{"compound": "WFe2", "space_group": "P63/mmc", "system": "(10-11) surface, ending in half a plane of Fe over 2 Fe", "method": "r2SCAN", "shift of the outer Fe atoms toward the vacuum, relative to the slab midplane [Å]": -0.21}
{"compound": "(102) ZnBaAsF surface", "space_group": "P4/nmm", "system": "ZnF-terminated, with BaAs beneath", "method": "r2SCAN", "shift of the outer F atoms toward the vacuum, relative to the slab midplane [Å]": 0.00, "shift of the outer Zn atoms toward the vacuum, relative to the slab midplane [Å]": -0.37}
{"compound": "(110) RhV surface", "space_group": "Cmmm", "system": "Rh-terminated, with V beneath", "method": "r2SCAN", "shift of the outer Rh atoms toward the vacuum, relative to the slab midplane [Å]": -0.08}
{"compound": "Mg2RuH6", "space_group": "Fm-3m", "system": "(111) surface, ending in MgH3 over Ru", "method": "r2SCAN", "shift of the outer Mg atoms toward the vacuum, relative to the slab midplane [Å]": -0.29, "shift of the outer H atoms toward the vacuum, relative to the slab midplane [Å]": 0.11}
{"compound": "(110) GaIrCa4 surface", "space_group": "C2/c", "system": "CaGa-terminated, with Ca beneath", "method": "r2SCAN", "shift of the outer Ca atoms toward the vacuum, relative to the slab midplane [Å]": -0.06, "shift of the outer Ga atoms toward the vacuum, relative to the slab midplane [Å]": -0.35}
{"compound": "(10-1) FeCa2SbO6 surface", "space_group": "P21/c", "system": "terminated by 2 O, with O beneath", "method": "r2SCAN+U", "shift of the outer O atoms toward the vacuum, relative to the slab midplane [Å]": -0.19}
{"compound": "SrO2", "space_group": "C2/c", "system": "(110) surface, ending in O over Sr", "method": "r2SCAN", "shift of the outer O atoms toward the vacuum, relative to the slab midplane [Å]": -0.30}
{"compound": "(01-15) BaNi2P2O8 surface", "space_group": "R-3", "system": "O-terminated, with O beneath", "method": "r2SCAN+U", "shift of the outer O atoms toward the vacuum, relative to the slab midplane [Å]": 0.04}
{"compound": "(011) Al4Sr10Si6O surface", "space_group": "Immm", "system": "terminated by half a plane of SrO, with Si beneath", "method": "r2SCAN", "shift of the outer Sr atoms toward the vacuum, relative to the slab midplane [Å]": 0.05, "shift of the outer O atoms toward the vacuum, relative to the slab midplane [Å]": -0.45}
{"compound": "(121) Ti4CN3 surface", "space_group": "P2/c", "system": "Ti4CN3-terminated, with Ti4CN3 beneath", "method": "r2SCAN", "shift of the outer Ti atoms toward the vacuum, relative to the slab midplane [Å]": -0.11, "shift of the outer N atoms toward the vacuum, relative to the slab midplane [Å]": 0.02, "shift of the outer C atoms toward the vacuum, relative to the slab midplane [Å]": 0.07}
{"compound": "(10-12) SnCuLa surface", "space_group": "P63/mmc", "system": "CuSn-terminated, with 2 La beneath", "method": "r2SCAN", "shift of the outer Cu atoms toward the vacuum, relative to the slab midplane [Å]": -0.92, "shift of the outer Sn atoms toward the vacuum, relative to the slab midplane [Å]": -0.28}
{"compound": "(100) PtSi surface", "space_group": "P4/nmm", "system": "terminated by half a plane of PtSi, with PtSi beneath", "method": "r2SCAN", "shift of the outer Pt atoms toward the vacuum, relative to the slab midplane [Å]": -0.30, "shift of the outer Si atoms toward the vacuum, relative to the slab midplane [Å]": -0.23}